Calculated properties

When a neutral N monovacancy (site 5 of 6) in Zr4TiNbN6 (P3m1) (relative to the pure elements, supercell of 48 atoms) is calculated with r2SCAN+rVV10 (remark: doubtful: it includes the strain energy of another functional's geometry), the formation energy is 2.62 eV.

When a neutral Al monovacancy (next to 4 Ag and 8 Al) in TiAgAl2 (P4mm) (relative to the pure elements, supercell of 32 atoms) is calculated with SG4 (remark: doubtful: it includes the strain energy of another functional's geometry), the formation energy is 0.54 eV.